Computed values

formula; case; method; formation energy E_f [eV]
Pt3TeS4Se; neutral Te-on-Se antisite in a sheet, 36 atoms per supercell, pure elements as reference; r2SCAN; 0.29